Simulation summary

Formula, Space group, Case, Theory, Remark, Result
elementary step SiHCl3* → SiHCl2* + Cl* on NiSi2(111) (Si termination) with CO pre-adsorbed at 7.8 per nm², -, simulation cell of 1.15 nm² in the surface plane, harmonic transition-state theory on rev-vdW-DF2, "this method missed its lab check on clean surfaces' barriers; the layer has a lower arrangement that the search missed; the surface itself rearranges; counts from the reactant's rearranged layer; the top may be too high, as its layer is in a higher form than the reactant's; the layer is metastable; the barrier may be too low, as DFT didn't follow the whole path", "log10 of the reactive uptake coefficient at 300 °C, excluding site blocking by the layer -18.4"
HfO2/SiO2 on Si0.75Ge0.25(001) strained to Si, -, "O atom (bonded to 1 Si at 1.62 Å and 1 Al at 1.70 Å with an angle of 139°; bonded to the added Al; at the Si0.75Ge0.25/SiO2 interface at the channel's upper face) at a Si dangling bond (backed by one Ge, one O and one Si) with Al in place of the Si (charge 0; 0.7 Å into the Si0.75Ge0.25 from the Si0.75Ge0.25/SiO2 interface at the channel's upper face) in a stack", PBEsol ΔSCF on HSE06 geometries, atoms' shifts narrowly missed their lab check; one small model of the interface; the alloy is an ordered stand-in, O 1s core-level shift relative to the same atom in the defect-free structure -0.63 eV; ΔEB^initial(O 1s) vs. the same atom without the defect -0.61 eV; final-state contribution to the O 1s core-level shift relative to the same atom without the defect -0.02 eV
TiSi2, Fddd, "free-standing 0.87 nm thick (111) film, with a the shortest axis and c the longest, 14 atomic layers, both faces Si-terminated and cut 0.28 Å above the next Si layer, with 4.4 N atoms/nm² adsorbed in an ordered layer on the top face, 300 K, current along [1-10]", RPBE on rescaled r2SCAN geometries, not checked against measurements, Sharvin conductance per unit width with EF shifted by -0.2 eV 4.80 G₀/nm; Sharvin conductance per unit width with EF shifted by -0.1 eV 4.59 G₀/nm; Sharvin conductance per unit width with EF shifted by +0.1 eV 4.45 G₀/nm; Sharvin conductance per unit width with EF shifted by +0.2 eV 3.99 G₀/nm
fluorinated wurtzite ZnO(10-10) with 11.9 F per nm², -, "C atom (bonded to 3 H and Si; one of 3 alike) of intact adsorbed SiMe3Cl, areal coverage of 0.75 per square nanometer", PBEsol ΔSCF on r2SCAN+rVV10 geometries, "its lab check passed, but had no case like this; the surface is metastable, as it has a lower form; at best metastable, as a reacted form is lower; a bond of the surface opens", BE(C 1s) relative to E_vac of the surface prior to adsorption (single-line experimental calibration) 290.63 eV
bare Co(0001), -, "Cl atom (bonded to Mo) of intact adsorbed MoOCl4, coverage 1.19 per nm²", PBEsol ΔSCF on r2SCAN+rVV10 geometries, "not checked against measurements; at best metastable, as a reacted form is lower; a charge-transfer final state, so the main line may lie higher", Cl 2p3/2 binding energy shift relative to Cl bonded to Mo in gas-phase MoOCl4 (work function of the adsorbate-free surface added) -2.93 eV
baddeleyite (zirconium(IV) oxide), -, "Se-for-O substitution (Se_O), charge -1, spin 1/2, on the O site with 3 Zr at a mean 2.09 Å, about C1 symmetry, nucleus: Se with 4 Zr at 2.48 to 2.96 Å and 3 O at 2.68 to 2.79 Å, part of the defect, 2.49 Å from the atom with the most spin", PBEsol on HSE06 geometries, the isotropic part lacks core polarization; in a test radical the isotropic part was over 25% off the all-electron value, A_iso(⁷⁷Se) -14.9 MHz; uniaxial hyperfine parameter (A∥ − A_iso)/2 of selenium-77 -1.36 MHz
dissociation of SiBr2I2* into SiBr2I* and I* on the Si-terminated TiSi(210) surface (lattice parameters b < c < a), -, -, rev-vdW-DF2, "this method missed its lab check; an adsorbate has partly split; it probably has a faster way to split; no saddle, as the path falls straight to the products; further bonds break past the saddle", "forward barrier on the proposed reaction coordinate, measured from the adsorbed reactant 0.03 eV"
Al/Ru-terminated RuAl(110) with adsorbed Al(C2H5)2F, -, -, rev-vdW-DF2, this method missed its lab check, "binding energy to the surface (negative if bound) -2.05 eV; energy of formation from Al(s), CH4(g), HF(g) and H2(g) -0.53 eV"